Computed values

| compound | symmetry | case | method | remark | result |
|---|---|---|---|---|---|
| SrTa2O6 | Pnma | - | the study of doping limits (r²SCAN, against HSE06's band edges) | - | p-type doping limit above the valence-band top 1.56 eV; n-type doping limit below the conduction-band bottom -0.51 eV |
| HgSn3SbP | P21/m | - | r²SCAN+rVV10 | - | net moment 0.0 μB/atom |
| yttrium copper tungsten oxide (Y16CuW7O48) | P1 | - | DFT (r2SCAN) | - | bulk modulus 146 GPa |
| ruthenium monoboride (RuB) | P-6m2 | (11-21) surface | RPBE | - | adsorption energy of H by RPBE -0.35 eV; adsorption energy of CH3 by RPBE 0.65 eV; adsorption energy of H less that of CH3 by RPBE -1.00 eV |
| rock-salt NbC | Fm-3m | dilute Ge solute | DFT (r2SCAN) | - | heat of solution of Ge on C's site 3.71 eV; heat of solution of Ge on C's site at saturation 3.71 eV; change of volume by one atom of Ge on C's site 12.7 Å³ |
| beta-niobium hemicarbide | P-31m | O interstitial defect (O_i) | DFT (r2SCAN) | - | binding energy of one added O atom 3.50 eV; volume that one added O atom takes up 2.2 Å³; change of the cell's net moment with one O atom added 0.00 μB |
| zirconium palladium antimonide (Zr5PdSb3) | P63/mcm | (11-20) surface | DFT (r2SCAN) | - | work function 3.7 eV |
| gallium aluminum nitride (Ga2AlN3) | Imm2 | - | TASK | - | calculated excess of the least direct gap over the band gap in TASK 0.00 eV |
| Zr2TcRu intermetallic | Fm-3m | - | DFT (r2SCAN) | - | energy of formation -0.6 eV/atom |
| lead lanthanum selenide (PbLaSe3) | P21/c | (111) surface | r²SCAN+rVV10 | perhaps lowered by a distortion | surface energy 0.3 J/m2 |
| calcium cadmium oxide (CaCd4O5) | P-6m2 | - | DFT (r2SCAN) | - | electrons' distance to the next band at their edge 1.03 eV; holes' least distance to the next band, among the states near their edge 0.07 eV; hole mass in the lightest direction 0.62 mₑ; hole mass in the heaviest direction 3.16 mₑ; distance from the holes' edge to the other spin's 0.00 eV; holes' distance to the next band at their edge 0.18 eV |
| ordered MgSe0.2S0.8 | I4/mmm | - | r²SCAN+rVV10 | - | bulk modulus 78 GPa |
| magnesium mercury selenide (MgHg2Se3) | Imm2 | - | the study of doping limits (r²SCAN+rVV10, against HSE06's band edges) | - | n-type doping limit below the conduction-band bottom -0.49 eV; p-type doping limit above the valence-band top 0.13 eV; higher doping limit 0.13 eV |
| zinc gallium tin antimonide (ZnGaSnSb3) | C2221 | - | r²SCAN+rVV10 | - | density 5.68 g/cm³; energy above competing phases 3 meV/atom; cohesive energy 2.88 eV/atom |
| NaY(SeO4)2 | I-4 | - | DFT (r2SCAN) | - | energy of formation -1.7 eV/atom |
| mullite-type Bi2Al4O9 | - | element: Al | r²SCAN, initial state alone | - | mean initial-state estimate of the Al 2p3/2 binding energy 69.53 eV; range of the initial-state estimates of Al 2p3/2 over the sites 0.50 eV |
| Sc8SnSi7O28 | Cm | - | r²SCAN0 | - | volume 12 Å³/atom |
| orthorhombic potassium magnesium trichloride | - | - | DFT (r2SCAN) | - | volume 24 Å³/atom |
| NaGeBO4 | I-4 | - | hybrid DFT (HSE06) | - | calculated band gap 6.5 eV |
| rubidium platinum germanide (RbPt5Ge2) | P4/mmm | (001) surface | DFT (r2SCAN) | - | surface energy 0.3 J/m2 |
| barium zinc fluoride (Ba2ZnF6) | I4/mmm | - | DFT (r2SCAN) | - | bulk modulus 67 GPa |
| HoPd6Cu6 intermetallic | Immm | - | DFT (r2SCAN) | 4f levels left out | calculated band gap 0.0 eV |
| Sc8As4Se3 | C2/m | - | DFT (r2SCAN) | - | energy of formation -1.6 eV/atom |
| Na2PdO2 | Immm | - | GLLB-SC | - | calculated excess of the least direct gap over the band gap in GLLB-SC 0.44 eV |
| antimony mononitride (SbN) | P3m1 | - | r²SCAN+rVV10 | - | energy of formation 0.6 eV/atom |
| SrAs2S4 | P1 | (001) surface | DFT (r2SCAN) | may be polar | surface energy 0.2 J/m2 |
| Li4TaNb3O12 | R3 | Ru on Nb's site | r²SCAN, against HSE06's band edges | - | defect's donor level, below the conduction-band bottom 3.37 eV; defect's acceptor level, above the valence-band top 3.09 eV; defect's deepest level, from the nearer band edge 1.94 eV; peak of the defect's emission 2.33 eV; defect's classical barrier to capture 1.78 eV |
| TaNi2Te3 | P21/m | - | r²SCAN+rVV10 | - | bulk modulus 38 GPa |
| yttrium orthoborate (YBO3) | P21/c | (10-1) surface | r²SCAN+rVV10 | - | surface energy 1.1 J/m2 |
| ordered Hg0.25Cd0.75S | P-43m | Ni interstitial defect (Ni_i) | r²SCAN+rVV10, against HSE06's band edges | - | defect's donor level, below the conduction-band bottom 0.28 eV; defect's deepest level, from the nearer band edge 0.78 eV |
| BiSe2 | C2/m | - | r²SCAN+rVV10 | - | net moment 0.0 μB/atom |
| Mn4Fe2Ga3 intermetallic | C2/m | - | DFT (r2SCAN) | - | energy of formation -0.1 eV/atom |